| formula | case | theory | remark | core-level C 1s binding-energy shift (relative to C bonded to 2 H and 2 C in gaseous BuOH, a mean over 2 such atoms) [eV] |
|---|---|---|---|---|
| OH-terminated amorphous Al2O3 (7.2 OH nm⁻²) | C atom (bonded to 2 H and 2 C; one of 2 alike) of intact adsorbed BuOH, surface coverage 0.90 nm⁻² | PBEsol ΔSCF on r2SCAN+rVV10 geometries | not checked against measurements; one small patch, and a learned potential made the glass; the surface is metastable, as it has a lower form | -0.15 |